Formula	Symmetry	Case	Method	Calculated widest gap near the Fermi level [eV]	Calculated gap between filled and empty levels [eV]	Net spin moment of the cell [μB]	Largest spin moment on one atom [μB]
SnSi₃O₈	C2	indium at the silicon position (site 1 of 2), sublattice concentration 1/6	HSE06 hybrid DFT	4.391	0.231	1	0.273